With PET-OMat-S (machine-learned potential), we obtain for SnGeO4 (P2/c, monoclinic) a κ_l,avg (300 K) of 15.61 W/(m·K) and a directionally averaged lattice thermal conductivity at 300 K without isotope scattering of 16.03 W/(m·K).
With DFT-PBEsol, we obtain for indium antimonide a κ_l,avg (300 K) of 14.61 W/(m·K) and a directionally averaged lattice thermal conductivity at 300 K without isotope scattering of 14.71 W/(m·K). As measured, it has a thermal conductivity of 18 W/(m K) (zincblende, 298 K).
Calculations on AlGaP2 (P-4m2, tetragonal) (2 + 2 superlattice) with DFT-PBEsol yield a κ_l,avg (300 K) of 40.26 W/(m·K), a κ_L (⊥ c, 300 K) of 44.80 W/(m·K), a lattice thermal conductivity in the c direction at 300 K of 31.18 W/(m·K) and a directionally averaged lattice thermal conductivity at 300 K without isotope scattering of 41.35 W/(m·K).
With PET-OMat-S (machine-learned potential), we obtain for Mg2CdZnO4 (R-3m, rhombohedral) (at 5 GPa) a κ_l,avg (300 K) of 7.500 W/(m·K), a κ_L (⊥ c, 300 K) of 8.708 W/(m·K), a lattice thermal conductivity in the c direction at 300 K of 5.085 W/(m·K) and a directionally averaged lattice thermal conductivity at 300 K without isotope scattering of 7.674 W/(m·K).